Computed values

crystal, symmetry, system, theory, remark, result
VRhNiZn, P4mm, "(1 1 0) face, 3.8 Å thin film", HSE06, -, "near-Fermi-level density of states (DOS, window half-width ≈ 0.2 eV) 0.377 states/eV per atom"
Ti6GeSi2, P-62m, "(10-10) face, 17.8 Å thin film", r2SCAN, -, "near-Fermi-level density of states (DOS, window half-width ≈ 0.2 eV) 0.765 states/eV per atom"
MgZr2Sn, I4/mmm, -, HSE06, -, "near-Fermi-level density of states (DOS, window half-width ≈ 0.2 eV) 0.457 states/eV per atom; mean magnitude of the group velocity on the Fermi surface 5.575 10⁵ m/s"
Ni3Au2In2, R-3m, "(0001) face, 13.3 Å thin film", WC, -, "near-Fermi-level density of states (DOS, window half-width ≈ 0.2 eV) 0.542 states/eV per atom"
TiPdGe, P6_3mc, -, r2SCAN, -, "near-Fermi-level density of states (DOS, window half-width ≈ 0.2 eV) 0.364 states/eV per atom"
Cr2GaN, R3m, "(11-20) face, 4.2 Å thin film", r2SCAN, doubtful, "near-Fermi-level density of states (DOS, window half-width ≈ 0.2 eV) 0.391 states/eV per atom; spin polarization near E_F 67.06 %"
Ni2AgSn, Ama2, "(1 0 0) face, 8.8 Å thin film", PBEsol, -, "near-Fermi-level density of states (DOS, window half-width ≈ 0.2 eV) 0.732 states/eV per atom"
WCrB, Immm, "(1 0 0) face, 7.6 Å thin film", r2SCAN, -, "near-Fermi-level density of states (DOS, window half-width ≈ 0.2 eV) 0.685 states/eV per atom"